Calculated properties

r2SCAN predicts that RhYGe₃ in Pmn2₁ has an average volume per atom of 19 Å³ per atom.